According to r²SCAN, CoRuP4 (space group P2/m, No. 10) has a density of states at the Fermi level of 0.16 per eV per atom.

According to r²SCAN, SrCa3Zn8 (space group P3m1, No. 156) has a density of states at the Fermi level of 0.43 per eV per atom.